Simulation summary

HSE06@PBE predicts that trigonal AlBNP (No. 156) (+2.4% biaxial strain in the (0001) plane, other dimensions held) has a calculated Eg (direct) of 2.001 eV. DFT (PBEsol) gives cubic Laves phase Al2Lu (No. 227) a bulk resistivity at room temperature of 25.4 micro-ohm cm.